First-principles data

## a-GaZnO (Ga:Zn = 5:1), O atom (bonded to 3 Ga; to 2 Ga and 1 Zn without the defect; 2.49 Å from the defect) at an O vacancy holding one H (charge +1; as H on metal; the missing O was bonded to 3 Ga; nearest metals Ga at 1.7 Å, Ga at 2.7 Å, Ga at 2.8 Å, Ga at 3.1 Å and Ga at 3.4 Å)
HSE06 on r²SCAN geometries results
remark: such values missed their lab check; a learned potential made the glass
oxygen-17 quadrupolar coupling C_Q: 4.76 MHz

## a-GaZnO (Ga:Zn = 2:1), O atom (bonded to 3 Ga; 3.39 Å from the defect) at interstitial H (charge -1; as a hydroxyl; nearest metals Ga at 2.4 Å, Ga at 2.4 Å, Ga at 2.6 Å, Ga at 2.9 Å and Ga at 3.0 Å)
LAK on r²SCAN geometries results
remark: such values missed their lab check; a learned potential made the glass; metals trap two of the electrons; includes a lasting rearrangement of the glass
oxygen-17 quadrupolar coupling C_Q: 4.46 MHz

## a-In–Ga–Zn–O with cation ratio In:Ga:Zn = 1:4:1, O atom (bonded to 1 In and 2 Ga; 3.40 Å from the defect) at an O vacancy (charge 0; the missing O was bonded to 1 In and 2 Ga; nearest metals In at 1.2 Å, Ga at 1.6 Å, Ga at 3.2 Å, Ga at 3.3 Å and Ga at 3.4 Å)
LAK on r²SCAN geometries results
remark: such values missed their lab check; a learned potential made the glass; includes a lasting rearrangement of the glass; the sign means little, as η is near 1
oxygen-17 quadrupolar coupling C_Q: -3.86 MHz

## a-InGaO (In:Ga = 2:1), O atom (bonded to 2 In and 1 Ga at 1.86 to 2.15 Å), defect-free, quenched sample 3
LAK on r²SCAN geometries results
remark: such values missed their lab check; a learned potential made the glass
oxygen-17 quadrupolar coupling C_Q: 5.79 MHz

## a-InGaO (In:Ga = 1:2), O atom (bonded to 2 In and 1 Ga; 3.94 Å from the defect) at interstitial H (charge +1; as a hydroxyl; nearest metals In at 2.5 Å, In at 2.5 Å, In at 2.7 Å, Ga at 2.7 Å and Ga at 2.7 Å)
DFT-r2SCAN results
remark: such values missed their lab check; a learned potential made the glass
oxygen-17 quadrupolar coupling C_Q: 3.89 MHz
electric field gradient asymmetry parameter: 0.72

## amorphous Ga-Zn oxide (Ga:Zn = 1:2), O atom (bonded to 1 Ga and 3 Zn at 1.92 to 2.01 Å), defect-free, quenched sample 7
r²SCAN with semicore states results
remark: such values missed their lab check; a learned potential made the glass
oxygen-17 quadrupolar coupling C_Q: 1.94 MHz

## a-InZnO (In:Zn = 2:1), O atom (bonded to 3 In; 3.57 Å from the defect) at an O vacancy holding one H (charge +1; as H on metal; the missing O was bonded to 3 In and 1 Zn; nearest metals In at 2.0 Å, Zn at 2.2 Å, In at 2.2 Å, In at 2.7 Å and Zn at 3.3 Å)
LAK on r²SCAN geometries results
remark: such values missed their lab check; a learned potential made the glass
oxygen-17 quadrupolar coupling C_Q: 1.69 MHz

## a-GaZnO (Ga:Zn = 1:1), O atom (bonded to 3 Ga; 2.71 Å from the defect) at interstitial H (charge -1; as H on metal; nearest metals Zn at 1.7 Å, Zn at 1.7 Å, Ga at 3.1 Å, Ga at 3.2 Å and Ga at 3.4 Å)
DFT-r2SCAN results
remark: such values missed their lab check; a learned potential made the glass; usually not the lowest form at this charge
oxygen-17 quadrupolar coupling C_Q: 5.16 MHz
electric field gradient asymmetry parameter: 0.79

## a-InZnO (In:Zn = 5:1), O atom (bonded to 4 In; 2.39 Å from the defect) at an O vacancy with one H 2.3 Å away (charge -1; as H on metal; the missing O was bonded to 1 In and 2 Zn; the metals nearest to the vacant site are Zn at 1.5 Å, Zn at 1.6 Å, In at 1.8 Å, In at 3.0 Å and In at 3.7 Å)
DFT-r2SCAN results
remark: such values missed their lab check; a learned potential made the glass; it may ionize in a larger cell; metals trap two of the electrons, and in HSE06 such forms are almost never as stable as charge +1
oxygen-17 quadrupolar coupling C_Q: 2.93 MHz
electric field gradient asymmetry parameter: 0.25

## a-InGaO (In:Ga = 1:5), O atom (bonded to 3 Ga at 1.83 to 1.88 Å), defect-free, quenched sample 3
r²SCAN with semicore states results
remark: such values missed their lab check; a learned potential made the glass
oxygen-17 quadrupolar coupling C_Q: 5.89 MHz

## a-In–Ga–Zn–O with cation ratio In:Ga:Zn = 3:2:1, O atom (bonded to 3 In and 1 Zn; 3.04 Å from the defect) at interstitial H (charge -1; as H on metal; nearest metals In at 1.8 Å, Ga at 2.5 Å, Zn at 2.7 Å, In at 3.0 Å and Ga at 3.1 Å)
LAK on r²SCAN geometries results
remark: such values missed their lab check; a learned potential made the glass; usually not the lowest form at this charge
oxygen-17 quadrupolar coupling C_Q: 3.52 MHz

## amorphous form of Ga2O3, O atom (bonded to 3 Ga; 3.69 Å from the defect) (the lower in coupling of 2 such) at interstitial H (charge -1; as H on metal; nearest metals Ga at 1.5 Å, Ga at 2.6 Å, Ga at 3.4 Å, Ga at 3.4 Å and Ga at 3.5 Å)
HSE06 on r²SCAN geometries results
remark: such values missed their lab check; a learned potential made the glass; usually not the lowest form at this charge
oxygen-17 quadrupolar coupling C_Q: 5.11 MHz